First-principles data

Compound & Case & Method & Remark & Adsorption Gibbs free energy ΔG$_{ads}$(T, p) at T = 200 °C and p = 10 Pa, harmonic approximation [eV] & Adsorption Gibbs free energy ΔG$_{ads}$(T, p) at T = 300 °C and p = 10 Pa, harmonic approximation [eV] & Adsorption Gibbs free energy ΔG$_{ads}$(T, p) at T = 400 °C and p = 10 Pa, harmonic approximation [eV] \\
\hline
Ru(chd)(CO)3 adsorbed on Ru(0001) & chd: 1,3-cyclohexadiene & optB88-vdW//rev-vdW-DF2 & the same calculation in rev-vdW-DF2 missed its lab check on binding energies & -1.85 & -1.51 & -1.17 \\
MoOF adsorbed on the Mo(321) surface & - & RPBE//rev-vdW-DF2 & the same calculation in rev-vdW-DF2 missed its lab check on binding energies & -3.62 & -3.33 & -3.03 \\
MoCl4 adsorbed on Si-terminated tetragonal MoSi2(112) & - & optB88-vdW//rev-vdW-DF2 & the same calculation in rev-vdW-DF2 missed its lab check on binding energies & -1.29 & -1.02 & -0.74 \\
surface-bound CH$_3$CH$_2$CH$_3$ on silicon-terminated C54-TiSi$_2$(111) & - & optB88-vdW//rev-vdW-DF2 & the same calculation in rev-vdW-DF2 missed its lab check on binding energies & 0.69 & 0.90 & 1.11 \\